First-principles data

We ran PBEsol on monoclinic LuGaO3 [No. 8] and found that its mean distance from the Lu site to its 4 nearest neighbours is 2.132 Å.